DFT (PBEsol) predicts that a hexagonal Nb2NiAl3(10-10) slab (P63/mmc) (slab thickness = 13.3 Å) has a density of states within about 0.2 eV of the Fermi level of 0.575 states/eV per atom.
HSEsol gives a tetragonal HfTaSi(001) slab (I4/mmm) (slab thickness = 7.2 Å) a work function of 3.32 eV.
MACE-MPA-0 (machine-learned potential) gives orthorhombic La2Rh2Au (Cmmm) a formation energy of -0.78 eV/atom.
HSE06 hybrid DFT predicts that CoPt4Ni4 (I4/mmm) (remark: doubtful: it includes the strain energy of another functional's geometry) has a formation energy of -0.29 eV/atom.